DFT results

| Formula | Space group | Case | Method | Remark | Total reaction energy per atom removed [eV] |
|---|---|---|---|---|---|
| amorphous HfF4 | - | reaction Hf* + 4 F* + 3 C2H6(g) → Hf vacancy + HfF(C2H5)3(g) + 3 HF(g) at a top Hf atom (originally bonded to 6 F), 1.39 nm² cell | HSE06-D3(BJ)//r2SCAN+rVV10 | r2SCAN+rVV10 missed its lab check on which materials etch; one site of one small amorphous model | 9.86 |
| ZrF4(s) | C2/c | etch reaction ZrF4(s) + 3 H2(g) → ZrH3F(g) + 3 HF(g) | RPBE//r2SCAN+rVV10 | only r2SCAN+rVV10 has a lab check's verdict | 7.06 |